Simulation summary

Cu<sub>2</sub>BeGeTe<sub>4</sub> (I-42m, no. 121) (temperature: 300) was studied in r2SCAN meta-GGA (remark: without scattering by electrons), where its highest principal lattice thermal conductivity (LTC) at room temperature from an r2SCAN phonon BTE calculation equals 14.35 W/m·K, its r2SCAN-BTE orientationally averaged lattice thermal conductivity at room temperature in the isotopically pure limit equals 14.06 W/m·K, its aa component of the lattice thermal conductivity tensor at room temperature (BTE with r2SCAN force constants) equals 14.35 W/m·K, its κ<sub>lat</sub>,b (300 K, BTE, r2SCAN) equals 14.35 W/m·K and its lattice thermal conductivity along the c axis at room temperature (BTE, r2SCAN) equals 12.11 W/m·K. Within r²SCAN+rVV10, ScSbS<sub>3</sub> (Pnma, no. 62) (temperature: 300) is found to have a highest principal lattice thermal conductivity (LTC) at room temperature from an r2SCAN phonon BTE calculation of 5.27 W/m·K, a r2SCAN-BTE orientationally averaged lattice thermal conductivity at room temperature in the isotopically pure limit of 2.64 W/m·K, a relative weight of four-phonon processes in the scattering of heat-conducting phonons at room temperature (r2SCAN Boltzmann transport) of 10.6 %, a phonon mean free path at 50% cumulative lattice thermal conductivity at room temperature (BTE, r2SCAN) of 13.3 nm, an aa component of the lattice thermal conductivity tensor at room temperature (BTE with r2SCAN force constants) of 1.49 W/m·K and a κ<sub>lat</sub>,b (300 K, BTE, r2SCAN) of 5.27 W/m·K. Within r2SCAN meta-GGA, Sc<sub>2</sub>GeS (I4<sub>1</sub>/amd, no. 141) (temperature: 300) (remark: without scattering by electrons; metallic, and in good metals electrons carry most of the heat; the lattice part leaves out scattering by electrons, so may be too high) is found to have a highest principal lattice thermal conductivity (LTC) at room temperature from an r2SCAN phonon BTE calculation of 22.08 W/m·K, a r2SCAN-BTE orientationally averaged lattice thermal conductivity at room temperature in the isotopically pure limit of 21.52 W/m·K, an aa component of the lattice thermal conductivity tensor at room temperature (BTE with r2SCAN force constants) of 22.08 W/m·K, a κ<sub>lat</sub>,b (300 K, BTE, r2SCAN) of 22.08 W/m·K and a lattice thermal conductivity along the c axis at room temperature (BTE, r2SCAN) of 16.71 W/m·K. BaSrCaP<sub>2</sub> (Cmc2<sub>1</sub>, no. 36) was studied in r²SCAN+rVV10, where its highest principal lattice thermal conductivity (LTC) at room temperature from an r2SCAN phonon BTE calculation equals 2.29 W/m·K. Within r2SCAN meta-GGA, orthorhombic distrontium silicide (Pnma, no. 62) is found to have a highest principal lattice thermal conductivity (LTC) at room temperature from an r2SCAN phonon BTE calculation of 1.66 W/m·K. ZnGa<sub>4</sub>Sb<sub>4</sub>Te (R3m, no. 160) (temperature: 300, grain: 20) was studied in r²SCAN+rVV10, where its highest principal lattice thermal conductivity (LTC) at room temperature from an r2SCAN phonon BTE calculation equals 19.17 W/m·K, its r2SCAN-BTE orientationally averaged lattice thermal conductivity at room temperature in the isotopically pure limit equals 18.35 W/m·K, its relative weight of four-phonon processes in the scattering of heat-conducting phonons at room temperature (r2SCAN Boltzmann transport) equals 16.6 %, its phonon mean free path at 50% cumulative lattice thermal conductivity at room temperature (BTE, r2SCAN) equals 159.7 nm, its aa component of the lattice thermal conductivity tensor at room temperature (BTE with r2SCAN force constants) equals 19.17 W/m·K and its κ<sub>lat</sub>,b (300 K, BTE, r2SCAN) equals 19.17 W/m·K. HfSnO4 (P2/c) (temperature: 300, grain: 20) was studied in r2SCAN meta-GGA, where its highest principal lattice thermal conductivity (LTC) at room temperature from an r2SCAN phonon BTE calculation equals 18.11 W/m·K, its r2SCAN-BTE orientationally averaged lattice thermal conductivity at room temperature in the isotopically pure limit equals 16.18 W/m·K, its relative weight of four-phonon processes in the scattering of heat-conducting phonons at room temperature (r2SCAN Boltzmann transport) equals 2.7 %, its phonon mean free path at 50% cumulative lattice thermal conductivity at room temperature (BTE, r2SCAN) equals 76.0 nm, its aa component of the lattice thermal conductivity tensor at room temperature (BTE with r2SCAN force constants) equals 17.02 W/m·K and its κ<sub>lat</sub>,b (300 K, BTE, r2SCAN) equals 13.01 W/m·K. CaBeSn<sub>2</sub>As<sub>4</sub> (I-4, no. 82) was studied in r²SCAN+rVV10, where its highest principal lattice thermal conductivity (LTC) at room temperature from an r2SCAN phonon BTE calculation equals 2.21 W/m·K. RhNbO<sub>4</sub> (C2/m, no. 12) was studied in r2SCAN meta-GGA, where its highest principal lattice thermal conductivity (LTC) at room temperature from an r2SCAN phonon BTE calculation equals 27.63 W/m·K. Mg<sub>2</sub>Si<sub>2</sub>AsP<sub>3</sub> (C2, no. 5) was studied in r2SCAN meta-GGA, where its highest principal lattice thermal conductivity (LTC) at room temperature from an r2SCAN phonon BTE calculation equals 22.32 W/m·K. HfO<sub>2</sub> (hafnium dioxide) (Pca2<sub>1</sub>, no. 29) was studied in r2SCAN meta-GGA, where its highest principal lattice thermal conductivity (LTC) at room temperature from an r2SCAN phonon BTE calculation equals 12.35 W/m·K. Within r2SCAN meta-GGA, MgGa<sub>2</sub>GeN<sub>4</sub> (I-42m, no. 121) is found to have a highest principal lattice thermal conductivity (LTC) at room temperature from an r2SCAN phonon BTE calculation of 89.51 W/m·K.